First-principles data

When Pt in place of one Ru atom 1.3 Å below the Al-terminated RuAl(100) surface is calculated with rev-vdW-DF2, the vertical offset of Pt above the highest atoms of the clean substrate is -1.29 Å, the Δr(Pt) relative to the lattice site is 0.04 Å, the shortest Pt–Al distance is 2.56 Å, the shortest Pt–Ru distance is 2.95 Å, the Bader charge on Pt is -2.36 e and the maximal displacement magnitude among host atoms is 0.08 Å.
We ran rev-vdW-DF2 on Pt substituting for one Ir atom in the first layer of the Ir(100) surface (remark: the real surface reconstructs, unlike this one) and found that its vertical offset of Pt above the highest atoms of the clean substrate is 0.09 Å, its Δr(Pt) relative to the lattice site is 0.09 Å, its shortest Pt–Ir distance is 2.73 Å, its Bader charge on Pt is -0.19 e and its maximal displacement magnitude among host atoms is 0.03 Å.
When Pt substituting for one W atom in the first layer of the W(110) surface is calculated with rev-vdW-DF2, the vertical offset of Pt above the highest atoms of the clean substrate is 0.00 Å, the Δr(Pt) relative to the lattice site is 0.00 Å, the shortest Pt–W distance is 2.73 Å, the Bader charge on Pt is -1.10 e and the maximal displacement magnitude among host atoms is 0.06 Å.
When Pt in place of one Si atom 5.0 Å below the Ni/Si-terminated NiSi(010) surface (axes b < a < c) is calculated with rev-vdW-DF2, the vertical offset of Pt above the highest atoms of the clean substrate is -4.87 Å, the Δr(Pt) relative to the lattice site is 0.16 Å, the shortest Pt–Si distance is 2.46 Å, the shortest Pt–Ni distance is 2.50 Å, the Bader charge on Pt is -0.72 e and the maximal displacement magnitude among host atoms is 0.36 Å.